Computed values

* Ag2TcI6 (R-3): rVV10 C33 33.34 GPa, C44 9.91 GPa, isotropic Poisson ratio (VRH) 0.322